r2SCAN+rVV10 run on bilayer Zn3In2S6 finished: out-of-plane interlayer stiffness = 41.9 GPa/nm, interlayer sliding stiffness = 11.5 GPa/nm, vdW gap between facing atomic planes = 3.011 Å
r2SCAN+rVV10 run on 2L-FeSe finished: out-of-plane interlayer stiffness = 50.9 GPa/nm, interlayer sliding stiffness = 21.8 GPa/nm, vdW gap between facing atomic planes = 2.689 Å